Computed values

vdW-DF-cx run on Ta5Mn4Rh [P4/mmm], (101) surface, 11.8 Å film finished: net moment = 0.33 μB/atom
DFT-PBEsol run on La2Fe2GeSi [P4mm] finished: density of states within about 0.4 eV of the Fermi level = 0.921 states/eV per atom
TM run on Ba2HfS4 [P21/m], Cl substituting for S (site 1 of 3), 1 in 16 finished: theoretical widest gap near the Fermi level = 2.548 eV, theoretical gap between filled and empty levels = 0.000 eV
MS0 run on TiAu2Zn2 [Cmcm], neutral titanium-on-gold antisite (next to 2 Au, 2 Ti and 8 Zn), 30-atom cell, chemical potentials of the pure elements (remark: doubtful: it includes the strain energy of another functional's geometry) finished: defect formation energy = 0.73 eV